Calculated properties

Ti₄V₂C₃S₃ (C2/c) by HSE06 => calculated energy band gap 0.00 eV
La₃RhGa₃ (C2/m) by r²SCAN => first-neighbor distance r(Rh–Ga) 2.55 angstrom, NN Ga–Ga separation 2.61 angstrom, first-neighbor distance r(La–Rh) 3.07 angstrom, first-neighbor distance r(La–Ga) 3.16 angstrom